First-principles data

We ran Meep, on r²SCAN on Y₂Mn₂Ni₁₅ intermetallic [R3̄m, rhombohedral] and found that its WGP extinction ratio at 193 nm is 10.3 dB and its transmission of the wire grid at 193 nm is 26 %.
We ran r2SCAN on Cd5TeS4 [I-4] (temperature: 300) and found that its r2SCAN Boltzmann-transport lattice thermal conductivity κl along the best-conducting direction at 300 K is 6.01 W/m·K, its average LTC at 300 K excluding isotope scattering, from r2SCAN Boltzmann transport calculations is 5.80 W/m·K, its four-phonon scattering fraction for heat-carrying modes at 300 K from the Boltzmann transport equation with r2SCAN is 20.2 %, its r2SCAN BTE mean free path Λ50 at 50% thermal conductivity accumulation at 300 K is 189.3 nm, its lattice contribution to the thermal conductivity along a at 300 K (Boltzmann transport, r2SCAN functional) is 6.01 W/m·K and its lattice contribution to the thermal conductivity along b at 300 K (Boltzmann transport, r2SCAN meta-GGA) is 6.01 W/m·K.